Computed values

crystal  space group  case  functional  result
MnCu2Ga  No. 225  started as Fm-3m  PBEsol+DMFT  max. long-lived d moment (PM state) 3.442 μ_B; largest unscreened (instantaneous) d-shell local moment 3.594 μ_B
Mn3GeN2  No. 194  -  PBEsol+DMFT  max. long-lived d moment (PM state) 4.129 μ_B; largest unscreened (instantaneous) d-shell local moment 4.247 μ_B
Na2VS2F  No. 12  +2.25% shear strain between [010] and [100]  PBEsol+DMFT  max. long-lived d moment (PM state) 1.713 μ_B; largest unscreened (instantaneous) d-shell local moment 2.299 μ_B; quasiparticle mass renormalization 3.218
Mn2Fe2Pd3  Imm2  -  PBEsol+DMFT  max. long-lived d moment (PM state) 2.828 μ_B; largest unscreened (instantaneous) d-shell local moment 3.225 μ_B